Rh (Fm-3m), F on Rh's site by r²SCAN → Ω<sub>rel</sub> (supercell size: 216 sites) -0.5 Å3, shortest defect–Rh distance 2.30 Å, displacement of the F defect atom from its site center 0.57 Å, net atomic charge of the F defect atom from Bader analysis -0.68 e
CH<sub>3</sub>Cl(a) → CH<sub>3</sub>(a) + Cl(a) on the Al-terminated (110) face of Al<sub>3</sub>Ta by harmonic transition-state theory on RPBE//rev-vdW-DF2 → log10 k<sub>f</sub>(200 °C) in s⁻¹ 5.1, log10 k<sub>f</sub>(300 °C) in s⁻¹ 6.4, log10 k<sub>f</sub>(400 °C) in s⁻¹ 7.4, log10 of the reverse rate coefficient in s⁻¹ per surface site at 300 °C, for unit coverages of the reacting species -8.9, log10 of the reaction probability per incident gas molecule at 300 °C -8.7
otherwise H-covered Si(001)-2×1, reaction SnH3* + H* → SnH2* + H2(g) (elimination from an adsorbed fragment; the group's H leaves with the other site's H) at the two atoms of one dimer (Ge-SnH3 and Ge-H), 2.36 nm² cell by r²SCAN+rVV10 (remark: the path's product lies well above the lowest) → change in slab dipole per cell along the outward normal from before to after the step, once any volatile product has left 0.24 e Å
(101)-oriented α-cristobalite SiO<sub>2</sub> with a single-silanol surface concentration of 4.9 × 10¹⁴ cm⁻², Si atom (in ClH2Si; bonded to 2 H and Cl, and to O of the surface) of the adsorbed product of the step O-SiMe3* + SiH2Cl2 → O-SiH2Cl* + SiMe3Cl (earlier: SiMe3(NMe2) binds at O-H and loses NMe2 as HNMe2), coverage 0.61 × 10¹⁴ cm⁻² by HSE06 ΔSCF on r²SCAN+rVV10 geometries (remark: its lab check passed, but had no case like this; the product may have lower forms) → Si 2p3/2 core ionization energy (relative to the vacuum level of the surface with no adsorbate, calibrated using one experimental peak) 108.34 eV, Si 2p3/2 relative binding energy (substrate line set to zero) -0.35 eV
AlN, substitutional platinum impurity at the aluminum site (Pt<sub>Al</sub>), minimum-energy configuration at every charge state by HSE (remark: not checked against measurements) → minimum principal component of the elastic dipole tensor for q = 0 (positive = expansive) 9.3 eV, median of the three elastic dipole tensor eigenvalues for the defect with charge 0 (positive when the crystal tends to expand) 9.3 eV, largest principal value of the elastic dipole tensor in charge state 0 (positive for lattice expansion) 11.5 eV
beta-Ga<sub>2</sub>O<sub>3</sub> (C2/m) containing 3.2×10²¹ hafnium atoms per cubic centimeter in place of 8.33% of its gallium atoms, charge-neutral periodic doping, site bonded to 6 oxygen atoms, cell fixed to the undoped r2SCAN lattice, no spin-orbit interaction by r²SCAN (remark: not checked against measurements) → Fermi-surface band velocity as a fraction of the undoped band's, corrected for folding by the dopant superlattice 0.94, unfolded-band spectral weight at k<sub>F</sub> 91 %, hafnium admixture in the band at the Fermi energy 4.5 %, pre-doping band weight on the replaced atom at E<sub>F</sub> 4.0 %
interstitial H in loosely packed, low-density amorphous InGaZnO<sub>4</sub> (5.53 g/cm³), structure 5, 168 atoms per cell, E<sub>F</sub> = E<sub>C</sub>, μ = ½E(H<sub>2</sub>) by HSE (remark: a learned potential made the glass; not checked against measurements) → defect formation energy at the lowest-energy site, q = +1 -1.27 eV, E<sub>form</sub> at the most stable site (q = -1, hydride only for q = -1) 0.07 eV
Si(100)-(2×1):Cl with Cl–Si–Si–Cl dimers, Al atom (in CH3AlCl; bonded to C and Cl, and to Cl of the surface) of reacted AlMe2Cl (split into CH3AlCl2 (with Cl from the slab, with no bond to the surface) and CH3 (on Si)), coverage 0.85 × 10¹⁴ cm⁻² by r²SCAN ΔSCF on r²SCAN+rVV10 geometries (remark: its lab check passed, but had no case like this; its calibration, in a metal, may not carry over; other products may be lower) → Al 2p3/2 core ionization energy (relative to the vacuum level of the surface with no adsorbate, calibrated using one experimental peak) 80.30 eV